LDA predicts that polar orthorhombic (Pca21) HfO2 with V on 12.5% of the cation sites and compensating vacancies on 3.12% of the cation sites (stress-free, one quasi-random Hf27V4O64 cell) (remark: not checked against measurements) has an a lattice parameter of 5.211 angstrom, a cell parameter b of 4.934 angstrom and a unit-cell parameter c of 4.997 angstrom. GGA-PBEsol gives LuCd$_{2}$ (P6/mmm, no. 191) (remark: the lattice has imaginary phonons at 295 K in one or more functionals) a unit-cell parameter a of 4.8436 angstrom and a c-axis length of 3.2925 angstrom.